Computed values

[r2SCAN meta-GGA] V_O defect in the vicinity of the interface between Al2O3 and the As-terminated (001) surface of GaAs, 4.7 Å into amorphous Al2O3 from interface 1, the upper As-terminated GaAs(001) face against Al2O3, site bonded to 2 Al (remark: one site in one model; shallow levels aren't counted): stable charge across the gap of GaAs = 0.00 e